DFT results

## ordered GaTe0.625Se0.375 (Pm)
rev-vdW-DF2 results
remark: doubtful: the gap is so narrow that the bands may be inverted
hole eff. mass (directional harmonic avg.): 0.137 m0

## In2GaP2Sb (Cm), (010) facet, 4.2 Å slab
SCAN+rVV10 results
electron affinity: 3.62 eV

## Y6RuSb2 (P-62m)
r²SCAN+SOC results
remark: doubtful: it includes the strain energy of another functional's geometry
formation enthalpy: -0.79 eV/atom

## YNb2Al4 (I4/mmm), neutral Nb on the Al site (Nb_Al), simulation box of 28 atoms
HISS results
remark: doubtful: the average over energy may be far from the value at the Fermi level itself, and can even change the other way
DOS within ~0.4 eV of EF: 0.446 states/eV per atom